r2SCAN+rVV10 run on RbScF4 (P21/m) finished: B0 = 36 GPa
the learned potential PET-MAD, at its own relaxed structure and not DFT's run on As4 Sc1 Zr3 (P4/mmm) finished: volume after relaxation with a machine learning potential = 20.47 Å3/atom, MLFF-predicted E_form after MLFF relaxation = -1.367 eV/atom, formation energy with respect to competing phases, with relaxations and energies from the same ML interatomic potential = 34 meV/atom